Simulation summary

Sn6GaBa2 in Fm-3m, no. 225, Si substituting for Ga, 1/4 substitution / DFT-PBEsol / substitution energy 0.7 eV